Calculated properties

According to LAK, chalcopyrite ZnSnN2 in I-42d has a computed band-gap energy of 0.75 eV.

At the rev-vdW-DF2 level, Au4Ga4Se7Te in P3m1 shows a computed band-gap energy of 0.00 eV.

According to r2SCAN, In4Ga3AlAs8 in P-4m2 has a computed band-gap energy of 0.49 eV.

At the PBEsol level, Ru2Al3 in I4/mmm (+1.5% uniaxial strain along [100], other dimensions held) shows a computed band-gap energy of 0.00 eV.